Simulation summary

## SnGeSc2Te5 (Cm)
DFT (PBE) results
density: 5.485 g/cm³
mean distance to the nearest neighbour: 2.884 Å
lattice constant a: 13.39 Å
lattice constant b: 6.066 Å
lattice constant c: 9.453 Å
β of the conventional cell: 133.5 °

## InGa$_2$Al$_2$AsP$_4$ (Cm, No. 8)
DFT (PBE) results
density: 3.761 g/cm³
mean distance to the nearest neighbour: 2.406 Å
lattice constant a: 13.21 Å
lattice constant b: 3.984 Å
lattice constant c: 9.762 Å
β of the conventional cell: 119.3 °

## bct indium metal
r2SCAN meta-GGA results
density: 7.236 g/cm³
mean distance to the nearest neighbour: 3.315 Å
shortest distance between two atoms: 3.315 Å
lab value: density = 7.31 g/cm³ (A6, 298 K)

## CdZnNb$_2$O$_7$ (C2, No. 5)
DFT (PBE) results
density: 4.809 g/cm³
mean distance to the nearest neighbour: 1.915 Å
lattice constant a: 6.620 Å
lattice constant b: 9.290 Å
lattice constant c: 5.419 Å
β of the conventional cell: 99.79 °

## A15 Ta$_3$Sb
r2SCAN meta-GGA results
density: 15.04 g/cm³
mean distance to the nearest neighbour: 2.715 Å
lattice constant a: 5.275 Å
mean distance from Ta to its 14 nearest neighbours: 3.065 Å
lab value: a = 5.26 Å (A15)

## ZnGeO$_2$ (Pm, No. 6)
DFT (PBEsol) results
density: 4.976 g/cm³
mean distance to the nearest neighbour: 1.907 Å
lattice constant b: 3.148 Å
β of the conventional cell: 91.92 °
mean distance from Zn to its 3 nearest neighbours: 1.924 Å

## Cd$_4$HfSnO$_8$ (P2/m, No. 10)
DFT (PBE) results
density: 7.766 g/cm³
mean distance to the nearest neighbour: 2.153 Å
lattice constant a: 5.611 Å
lattice constant b: 3.239 Å
lattice constant c: 10.29 Å
β of the conventional cell: 91.19 °

## K$_4$AgAuAs$_2$ (C2/m, No. 12)
DFT (PBEsol) results
density: 4.403 g/cm³
mean distance to the nearest neighbour: 2.935 Å
lattice constant a: 7.710 Å
lattice constant b: 9.929 Å
lattice constant c: 6.021 Å
β of the conventional cell: 90.47 °

## LaY3Ge2I4 (Pm)
PBE+D3(BJ) results
density: 5.344 g/cm³
mean distance to the nearest neighbour: 3.004 Å
lattice constant a: 7.347 Å
lattice constant b: 4.259 Å
lattice constant c: 10.79 Å
β of the conventional cell: 103.1 °

## NaLiMo2O6 (R32)
DFT (PBEsol) results
density: 4.836 g/cm³
mean distance to the nearest neighbour: 2.003 Å
lattice constant a: 5.325 Å
lattice constant c: 13.33 Å
mean distance from Na to its 12 nearest neighbours: 2.699 Å
mean distance from Li to its 12 nearest neighbours: 2.693 Å

## Cs4Mg2SbAsI2 (P1)
DFT-LDA results
density: 4.114 g/cm³
mean distance to the nearest neighbour: 3.085 Å
mean distance from As to its 2 nearest neighbours: 2.507 Å
mean distance from Sb to its 2 nearest neighbours: 2.725 Å

## Li2TiO3 (C2/c)
DFT (PBEsol) results
density: 3.560 g/cm³
mean distance to the nearest neighbour: 1.981 Å
lattice constant a: 5.136 Å
lattice constant b: 8.558 Å
lattice constant c: 5.020 Å
β of the conventional cell: 111.9 °
lab value: Li2TiO3 (β, C2/c): density = 3.411 g/cm³ (ceramic, biphasic sample, nominal 90 mol% Li2TiO3 in Li4SiO4, XRD Rietveld refinement)

## CoNi2Cl5Br (Cm)
rev-vdW-DF2 results
density: 3.932 g/cm³
mean distance to the nearest neighbour: 2.402 Å
lattice constant a: 15.33 Å
lattice constant b: 3.479 Å
lattice constant c: 7.065 Å
β of the conventional cell: 103.6 °

## Bi2FeRuO6 (R3)
DFT (PBEsol) results
density: 9.201 g/cm³
mean distance to the nearest neighbour: 2.069 Å
lattice constant a: 5.618 Å
lattice constant c: 13.29 Å
mean distance from Ru to its 6 nearest neighbours: 2.023 Å
mean distance from Fe to its 6 nearest neighbours: 2.038 Å

## In$_4$Sb$_3$P (P-43m, No. 215)
DFT (PBE) results
density: 5.254 g/cm³
mean distance to the nearest neighbour: 2.728 Å
lattice constant a: 6.466 Å
mean distance from Sb to its 4 nearest neighbours: 2.852 Å
mean distance from P to its 4 nearest neighbours: 2.653 Å

## Hf$_2$Ti$_2$NbC$_5$ (Imm2, No. 44)
r2SCAN meta-GGA results
density: 8.870 g/cm³
mean distance to the nearest neighbour: 2.231 Å
lattice constant a: 3.180 Å
lattice constant b: 4.489 Å
lattice constant c: 15.88 Å
mean distance from C to its 6 nearest neighbours: 2.247 Å